Computed values

amorphous SiO2 with 4.1 OH per nm², etch step (*O)SiF3 + CH2F2(g) → *OCH2F + SiF4(g) (CH2F2 breaking the last Si-O back bond; once the site has reacted with 2 HF), at the Si that starts bonded to F at 1.56, F at 1.57, F at 1.57 and O at 1.60 Å, whose 1.60 Å bond breaks, 1.45 nm² cell | HSE06-D3(BJ)//r2SCAN+rVV10 with a ωB97M-V cluster correction (remark: r2SCAN+rVV10 missed its lab check on barriers; one patch of a glass that a learned potential made; one site of one small amorphous model; the surface is metastable, as it has a lower form) | energy barrier from the adsorbed reactants to the transition state: 2.12 eV | E(TS) − E(separated reactants): 1.82 eV | reverse barrier height measured from the adsorbed product state: 2.03 eV | ΔE_overall (maximum of later-state minus earlier-state energy, incl. desorption): 2.12 eV
dimerized Si0.5Ge0.5(100) with OH at the Si end and H at the Ge end of each dimer, on alternating sides of the row, etch step (*Ge)(*GeH)(*Si)Si(OH) + HCl(g) → (*Ge)(*GeH)SiCl(OH) + *SiH (HCl breaking the Si-Si back bond), at the Si that starts bonded to O at 1.66, Si at 2.36, Ge at 2.40 and Ge at 2.47 Å, whose 2.36 Å bond breaks, 1.22 nm² cell | rev-vdW-DF2//r2SCAN+rVV10 (remark: r2SCAN+rVV10 missed its lab check on barriers; a lower path may exist; one random arrangement of the alloy) | energy barrier from the adsorbed reactants to the transition state: 1.31 eV | E(TS) − E(separated reactants): 0.84 eV | backward activation energy Ea,b: 1.43 eV
Si(100)-(2×1) with two H per dimer, one on each dimer atom, reaction Si-H* + MoCl5 → Si-Cl* + MoHCl4, 1.18 nm² cell | HSE06-D3(BJ)//r2SCAN+rVV10 (remark: r2SCAN+rVV10 missed its lab check on barriers) | Ea from the adsorbed state: 0.73 eV | apparent barrier (transition state vs. separated reactants): -0.26 eV
bare ruthenium(0001), reaction HfCp(OMe)3 → C8H13HfO3* + H* (by C-H scission; HfCp(OMe)3 = (cyclopentadienyl)trimethoxohafnium), 1.01 nm² cell | optB88-vdW//r2SCAN+rVV10 (remark: r2SCAN+rVV10 missed its lab check on barriers; crowded by its periodic images) | Ea from the adsorbed state: 0.65 eV | apparent barrier (transition state vs. separated reactants): -1.82 eV
TiN(100) (clean surface), reaction GaMe3 → C3H8Ga* + H* (by C-H scission, with the H going to the surface's N; GaMe3 = trimethylgallium), 1.16 nm² cell | RPBE//r2SCAN+rVV10 (remark: r2SCAN+rVV10 missed its lab check on barriers) | Ea from the adsorbed state: 1.39 eV | apparent barrier (transition state vs. separated reactants): 1.50 eV
bare Mo(110), reaction MoOF4 → MoOF3* + F* at a full inhibitor layer of aniline (bound by aniline → C6H6N* + ½ H2; 2.6 per nm²), 1.54 nm² cell | optB88-vdW//r2SCAN+rVV10 (remark: not checked against measurements; its electronic state is in doubt; the adsorbed precursor is ionized, so this holds only at about one per cell; the inhibitors move aside, over an unknown barrier; the top may be a constrained point on the way into the layer) | Ea from the adsorbed state: 1.20 eV
NH2/NH-terminated amorphous Si3N4 (4.3 NH2/nm², 4.3 NH/nm²), reaction [C2H3O2]* + MoO2(acac)2 → acac* + [C2H3O2]MoO2(acac) (MoO2(acac)2 = bis(acetylacetonato)dioxomolybdenum) at a full inhibitor layer of acetic acid (bound by AcOH + NH2* → C2H3O2* + NH3; 4.3 per nm²), less one molecule per cell,, 1.16 nm² cell | optB88-vdW//r2SCAN+rVV10 (remark: not checked against measurements; a higher saddle may lie on the way; a structure isn't fully relaxed; crowded by its periodic images; from a constrained structure, not a true saddle; its edge-sharing tetrahedra may be unusually reactive; one patch of a glass that a learned potential made; the slab has a lower form) | Ea from the adsorbed state: 3.43 eV
one-SH-one-H-per-dimer Ge(100)-(2×1) with all SH on the same side of the row, etch step (*Ge)2(*GeH)Ge(SH) + HF(g) + HF(g) → (*Ge)2(*GeH)GeF + HF(g) + H2S(g) (HF replacing SH, with a second HF as the proton's relay), at a site where one Ge atom starts bonded to S at 2.26, Ge at 2.45, Ge at 2.46, Ge at 2.50 Å, 1.28 nm² cell | RPBE//r2SCAN+rVV10 (remark: r2SCAN+rVV10 missed its lab check on barriers) | intrinsic activation energy (relative to the adsorbed reactant): 0.89 eV | energy of the transition state relative to the isolated reactants: 0.51 eV | Ea,rev (from the adsorbed products): 0.41 eV | max_(i<j) (Ej − Ei) along the reaction path, including desorption: 0.89 eV
clean α-Al2O3(0001), ligand transfer O* + SiF4 → O-SiF3* + F*, which hands F to a top Al atom (originally bonded to 3 O), 1.37 nm² cell | rev-vdW-DF2//r2SCAN+rVV10 (remark: not checked against measurements; the saddle may be that of another motion) | intrinsic activation energy (relative to the adsorbed reactant): 0.36 eV | energy of the transition state relative to the isolated reactants: -1.65 eV | activation barrier in the reverse direction: 1.37 eV
unpassivated RuO2(110) surface, reaction SiMe3(NMe2) → SiMe3* + NMe2* (dissociative adsorption), 1.18 nm² cell | rev-vdW-DF2//r2SCAN+rVV10 (remark: r2SCAN+rVV10 missed its lab check on barriers; a higher saddle may lie on the way; its electronic state is in doubt; r2SCAN+rVV10's magnetism here may be an artefact) | activation barrier from the adsorbed state: 0.90 eV | apparent activation energy (TS relative to the separated reactants): -0.73 eV | ΔE‡_rev: 2.23 eV | energetic span of the reaction path (largest rise from any state to a later one): 0.90 eV
hydroxylated bixbyite In2O3(111), with 3.4 bridging OH per nm², reaction O-H* + O-GaMe2* → (O)2GaMe* + CH4 (later ligand exchange; following O-H* + GaMe3 → O-GaMe2* + CH4; the grafted Ga is bonded to one O and one OH of the surface), 1.78 nm² cell | ωB97M-V//r2SCAN+rVV10 (remark: r2SCAN+rVV10 missed its lab check on barriers; a lower path may exist; may be largely strain) | reaction barrier: 1.75 eV | activation energy of the reverse reaction starting from the adsorbed products: 0.73 eV
bare In0.5Ga0.5P(110) surface, reaction AsH3(g) → AsH2* + H* (dissociative adsorption; AsH2 goes to the Ga atom and H to the P atom) at two bonded surface atoms (bare Ga and bare P), 1.36 nm² cell | HSE06-D3(BJ)//r2SCAN+rVV10 (remark: r2SCAN+rVV10 missed its lab check on barriers; one random arrangement of the alloy) | activation barrier from the adsorbed state: 1.08 eV | apparent activation energy (TS relative to the separated reactants): 0.26 eV | ΔE‡_rev: 1.41 eV